First-principles data

| Formula | Method | Result |
|---|---|---|
| Pnma ScAlO3(100)/Fd-3m Y2Ti2O7(110) interface | r2SCAN+rVV10 | work of separation 1.34 J/m2; minimum distance across the interface d_min 1.97 Å; interface dipole Δ 0.471 eV |
| Cu(111) deposited on B2O3(01−11) | r2SCAN+rVV10 | separation between the metal and substrate slabs 2.36 Å |
| Pm-3m TlBr(100) on P63/mmc MoSe2(0001) | r2SCAN+rVV10 | work of separation 0.247 J/m2; minimum distance across the interface d_min 3.38 Å; interface dipole Δ -0.192 eV |
| Fm-3m BaO(100)/Fm-3m CaF2(111) interface | r2SCAN+rVV10 | work of separation 0.334 J/m2; minimum distance across the interface d_min 2.31 Å; interface dipole Δ -0.856 eV |